{"formula": "Ti3Ru4Ni2Al3", "sg": "P-3m1", "case": "P-3m1 site ordering, fraction of unlike pairs = 67%", "xc": "DFT-HSE06", "theoretical bandgap [eV]": 0.00}
{"formula": "La2AsSe", "sg": "C2/c", "xc": "DFT (LDA)", "theoretical bandgap [eV]": 0.00}
{"formula": "Cd4HgS4Te", "sg": "Cm", "xc": "DFT-r2SCAN", "theoretical bandgap [eV]": 0.54}
{"formula": "MgB4", "sg": "Pnma", "case": "(100)-plane biaxial strain: -1.2%", "xc": "DFT-r2SCAN", "theoretical bandgap [eV]": 0.47}
{"formula": "Cu4Hg2SiGeS8", "sg": "Amm2", "xc": "DFT-HSE06", "theoretical bandgap [eV]": 1.38}
{"formula": "PtPd3P", "sg": "C2/m", "case": "(001)-plane biaxial strain: +2%", "xc": "optB86b-vdW", "theoretical bandgap [eV]": 0.00}
{"formula": "ScVNO", "sg": "P4/mmm", "xc": "PBEsol+DMFT", "theoretical bandgap [eV]": 0.73}
{"formula": "Ba2BiAsO6", "sg": "R-3", "case": "at the lattice parameters of Ba2BiSbO6", "xc": "DFT-HSE06", "remark": "doubtful", "theoretical bandgap [eV]": 2.40}